Compound & Symmetry & Case & Functional & Remark & Result \\
\hline
Al vacancy on Al-terminated L12 Al3Lu(110) & - & ideal cut, lowest-energy termination & PBEsol & not checked against measurements; this ideal face wouldn't be stable in equilibrium & effective formation energy (against the bulk, stoichiometric crystal at 300 °C) 0.39 eV \\
iodine transfer from adsorbed MoOI to the Si-terminated (10-11) surface of hexagonal MoSi$_2$ to form adsorbed MoO & - & - & optB88-vdW//rev-vdW-DF2 & the same calculation in rev-vdW-DF2 missed its lab check & activation barrier from the adsorbed reactant 0.86 eV \\
MnP-type nickel monosilicide & No. 62 & vanadium dopant on a Ni site & r2SCAN & not checked against measurements & lowest principal value of the elastic dipole (positive if it expands the crystal) 3.6 eV; middle principal value of the elastic dipole (positive if it expands the crystal) 6.2 eV; highest principal value of the elastic dipole (positive if it expands the crystal) 8.7 eV \\
amorphous multicomponent oxide with In, Ga and Zn cations in a mole ratio of 1:1:2 & - & In atom (bonded to 6 O; 3.55 Å from the defect) at an O vacancy holding two H (charge +2; as one H on metal and a hydroxyl; the missing O was bonded to 2 In and 2 Zn; nearest metals In at 2.0 Å, Zn at 2.5 Å, In at 2.8 Å, Zn at 3.1 Å and Zn at 3.5 Å) & r2SCAN & such values missed their lab check, which had only other elements; a learned potential made the glass & quadrupole coupling C_Q of ¹¹⁵In -179 MHz; field-gradient asymmetry η 0.83 \\
interstitial O near the interface of HfO2/SiO2 on Si(001) & - & 3.5 Å into the Si from interface 1, the upper (001) face of Si against SiO2, bonded to 2 Si at charge 0 & HSE06 & one site in one model; shallow levels aren't counted & stable charge across the gap of Si 0.00 e \\
wurtzite gallium(III) nitride & No. 186 & F-F pair (F$_\text{i}$–F$_\text{i}$), charge -1, spin 1/2, about Cs symmetry, nucleus: Ga with 4 N at 1.90 to 1.97 Å, 1.9 Å from the atom with the most spin, mean of 2 alike & PBEsol on HSE06 geometries & the isotropic part lacks core polarization & isotropic ⁶⁹Ga hyperfine coupling a -78.9 MHz; axial ⁶⁹Ga hyperfine coupling b (A∥ = a + 2b) -1.45 MHz \\
solid Ge2H6S (SMILES [GeH3][S][GeH3]) & - & molecular crystal, space group Pbcn, 8 formula units per primitive cell, hypothetical packing copied from the Si analogue & rev-vdW-DF2 & - & density 2.324 g/cm³; shortest lattice constant 8.059 Å; middle lattice constant 8.812 Å; longest lattice constant 14.758 Å; lowest optical phonon wavenumber at Γ 25 cm-1 \\
rutile titania & - & Mg dopant on a Ti site, charge -1, spin 1/2, about Cs symmetry, nucleus: Ti with 6 O at 1.91 to 2.02 Å, 4.54 Å from the atom with the most spin, mean of 2 alike & r2SCAN on HSE06 geometries & this charge is never the stable one; in a test radical the isotropic part was over 25% off the all-electron value & isotropic ⁴⁷Ti hyperfine coupling a -0.25 MHz; axial ⁴⁷Ti hyperfine coupling b (A∥ = a + 2b) -0.19 MHz \\
GeMoZr & No. 62 & r2SCAN structure, axes b < a < c & PBEsol + Boltzmann transport with a constant mean free path & the same calculation in r2SCAN missed its lab check; a component's sign depends on the scattering that is assumed & ordinary weak-field Hall coefficient at 295 K (negative if electron-like) (field along a) 0.214 ×10⁻¹⁰ m³/C; ordinary weak-field Hall coefficient at 295 K (negative if electron-like) (field along b) -3.23 ×10⁻¹⁰ m³/C; ordinary weak-field Hall coefficient at 295 K (negative if electron-like) (field along c) -2.64 ×10⁻¹⁰ m³/C; ordinary weak-field Hall coefficient at 295 K (negative if electron-like) (averaged over directions) -1.89 ×10⁻¹⁰ m³/C \\
gaseous iBu & - & name: isobutyl radical & ωB97X-D3(BJ) & - & Hirshfeld charge on the CH2 group -0.01 e; Hirshfeld charge on the CH group 0.00 e; Hirshfeld charge on each CH3 group 0.01 e; Hirshfeld spin population on the CH2 group 0.85; Hirshfeld spin population on the CH group 0.10; Hirshfeld spin population on each CH3 group 0.02 \\
amorphous InGaZnO$_4$ with a surface OH density of 6.9 nm⁻² & - & surface Ga atom (bonded to 4 O, and to N of the adsorbate; 2.6 Å below the adsorbate-free surface's top heavy atom) beside intact adsorbed N2H4, coverage 0.86 per nm² & PBEsol ΔSCF on r2SCAN+rVV10 geometries & its lab check passed, but had no case like this; one small patch, and a learned potential made the glass; the surface is metastable, as it has a lower form & core-level Ga 2p3/2 binding-energy shift (relative to the substrate's own line) 0.28 eV \\
iridium & No. 225 & Ge substituting for Ir at the (111) coherent twin boundary & r2SCAN & - & Bader charge of Ge (on the site nearest the fault plane) 0.71 e; distance from Ge to its nearest atom (on the site nearest the fault plane) 2.722 Å; Bader charge of Ge (far from the fault) 0.72 e; distance from Ge to its nearest atom (far from the fault) 2.715 Å; relaxation volume (far from the fault) 0.2 Å³ \\
bare (110)-oriented molybdenum surface & - & F atom (bonded to 3 Mo of the surface; one of 3 alike) of reacted NF3 (split into N (on Mo) and 3 × F (on Mo)), coverage 0.89 per nm² & RPBE ΔSCF on r2SCAN+rVV10 geometries & not checked against measurements; other products may be lower & core-level F 1s binding-energy shift (relative to F bonded to N in gaseous NF3, after adding the adsorbate-free surface's work function) -5.47 eV \\
AlEt3 adsorbed on bare Si(100), with buckled dimers (p(2×2)) & - & coverage 0.85 per nm², intact & r2SCAN+rVV10 & at best metastable, as a reacted form is lower in r2SCAN+rVV10 & shortest bond from adsorbate Al to surface Si 2.56 Å; largest change in Al-C bond length on adsorption 0.069 Å; largest change in C-H bond length on adsorption 0.045 Å; largest change in C-C bond length on adsorption -0.021 Å \\
process CHF$_2$CHF$_2$(g) + e⁻ → CHF$_2$CF$_2$(g) + H⁺(g) + 2e⁻ & - & parent molecule: 1,1,2,2-tetrafluoroethane & ωB97M-V//ωB97X-D3(BJ) & - & thermochemical threshold energy at 0 K 17.83 eV \\
Cu2O(100) with 5.6 bridging OH per nm² (a model of copper's native oxide) & - & reaction RuCp2 → Ru(C5H5)* + C5H5* (RuCp2 = bis(cyclopentadienyl)ruthenium), 1.43 nm² cell, gas at 10 Pa & transition-state theory on rev-vdW-DF2//r2SCAN+rVV10 & this method missed its lab check on sticking probabilities; with estimated vibrations & log10 of the rate constant of the reaction from the adsorbed state in s⁻¹ (250 °C) -12.6 \\
amorphous ZrF$_4$ & - & reaction Zr* + 4 F* + CH4(g) → Zr vacancy + ZrF3(CH3)(g) + HF(g) at a top Zr atom (originally bonded to 6 F), 1.39 nm² cell & RPBE//r2SCAN+rVV10 & r2SCAN+rVV10 missed its lab check on which materials etch; one site of one small amorphous model & overall reaction energy per atom removed 3.66 eV \\
wurtzite aluminum nitride & - & migration of the Ga$_\text{Al}$–Vac$_\text{Al}$ pair, path: the lowest for long-range travel within one plane, charge -3 & r2SCAN & a rival form or path lies close; not checked against measurements & migration barrier at a hydrostatic volume change of -1.5% 2.157 eV; migration barrier at a hydrostatic volume change of +1.5% 2.261 eV; migration barrier at -2% biaxial strain in the (001) plane 1.993 eV; migration barrier at +2% biaxial strain in the (001) plane 2.437 eV; migration barrier at -1% strain under uniaxial stress along [100] in the most favourable orientation 2.063 eV; migration barrier at +1% strain under uniaxial stress along [100] in the most favourable orientation 2.195 eV \\
gas-phase ion-pair formation e⁻ + IrMeF2 → IrMeF⁺ (rearranged) + F⁻ + e⁻ & - & - & CCSD(T)//ωB97X-D3(BJ) & not checked against measurements & thermochemical threshold energy at 0 K 9.58 eV \\
clean surface of amorphous HfO$_2$ & - & reaction Hf(tfac)3* + Htfac(g) → Hf(tfac)4* + H* (on O) (tfac = trifluoroacetylacetonate) at a top Hf atom (originally bonded to 5 O), 1.19 nm² cell & RPBE//r2SCAN+rVV10 & not checked against measurements; a state may be metastable; crowded by its periodic images; one patch of a glass that a learned potential made & reaction energy of the ligand's uptake 1.15 eV \\
amorphous In-Zn oxide (In:Zn = 1:1) & - & Zn atom (bonded to 4 O at 1.93 to 2.01 Å) (the higher in coupling of 2 such), defect-free, quenched sample 2 & LAK on r2SCAN geometries & such values missed their lab check; a learned potential made the glass & quadrupole coupling C_Q of ⁶⁷Zn 19.7 MHz \\
F interstitial in amorphous In-Ga-Zn-O (In:Ga:Zn = 2:1:3) & - & at a site where it rests at charge -1 as a fluoride ion, with F bonded to Zn at 1.97 Å, Zn at 2.05 Å, Zn at 2.45 Å, Fermi level at the conduction band minimum, against ½F2 & HSE06 (relaxed in HSE06) & a learned potential made the glass; not checked against measurements; one site in one model & formation energy (charge -1) -2.97 eV \\
pair of Pt(111) electrodes separated by amorphous SiO$_2$ & - & O atom (bonded to 2 Si at 1.61 Å with an angle of 144°; 5.1 Å into the amorphous SiO2 from the electrode's outer plane) in a stack & r2SCAN ΔSCF & atoms' shifts narrowly missed their lab check; one small model of the interface; the stack has a lower, rebuilt form; the shift's zero is unsure by a few tenths of an eV & core-level O 1s binding-energy shift (relative to the mean line 3 to 5.5 Å from the metal in the amorphous SiO2) 0.18 eV \\
gas-phase formation of TiCl$_3$I and HCl from TiCl$_4$ and HI by protonolysis & - & - & ωB97X-D3(BJ) & - & reaction entropy at 298 K and 1 bar 8.8 J/(mol K); zero-point contribution to the reaction enthalpy 2.0 kJ/mol \\